Calculated properties

According to DFT (r2SCAN), Ba₃Ir₂CrO₉ (barium iridium chromium oxide) [#194] has a largest atomic spin magnetic moment of 2.710 Bohr magnetons.